ErCrO3 (space group Pnma)
functional: HSE12
net magnetization: 1.20 μB per atom

cubic LiErNiSn (space group F-43m)
functional: MS0
net magnetization: 0.75 μB per atom

rhombohedral Fe2Co2Al(0001) slab (space group R-3m), film thickness 4.1 Å
functional: PBEsol+SOC
net magnetization: 1.56 μB per atom

trigonal Ru2Co(0001) slab (space group P-3m1), film thickness 18.9 Å
functional: optB88-vdW
net magnetization: 0.28 μB per atom

orthorhombic MgNi3PdAg4 (space group Imm2)
functional: BEEF-vdW
net magnetization: 0.08 μB per atom

HfMn2P2 (space group I4/mmm), (100) surface, 5.7 Å film
functional: r²SCAN
net magnetization: 1.28 μB per atom

trigonal TlCoBiCl6(11-20) slab (space group P312), film thickness 6.7 Å
functional: r2SCAN+rVV10
net magnetization: 0.33 μB per atom

trigonal Rb2LiCrBr6(10-10) slab (space group P-3m1), film thickness 12.6 Å
functional: r2SCAN+rVV10
net magnetization: 0.30 μB per atom

hexagonal Fe2Mo(10-10) slab (space group P6_3/mmc), film thickness 12.0 Å
functional: PBEsol
net magnetization: 0.54 μB per atom

monoclinic MnCo4Ni8(100) slab (space group C2/m), film thickness 11.7 Å
functional: r²SCAN
net magnetization: 1.31 μB per atom

trigonal Ba3Nb2CrO9 (space group P-3m1)
functional: r²SCAN
net magnetization: 0.13 μB per atom

CrIr5 (space group P4/mmm), (110) surface, 5.7 Å film
functional: optB88-vdW
net magnetization: 0.35 μB per atom

orthorhombic TiCo5(100) slab (space group Cmmm), film thickness 7.0 Å
functional: BEEF-vdW
remark: doubtful
net magnetization: 1.06 μB per atom

monoclinic HfTiVSe6 (space group Cm), 2D sheet, thickness of 2 layers
functional: r²SCAN
net magnetization: 0.14 μB per atom

monoclinic VSnS4 (space group C2/m)
functional: HSE06+D3(BJ)
net magnetization: 0.17 μB per atom

tetragonal Sc4TiIn5(110) slab (space group P4/mmm), film thickness 8.8 Å
functional: r2SCAN+rVV10
net magnetization: 0.00 μB per atom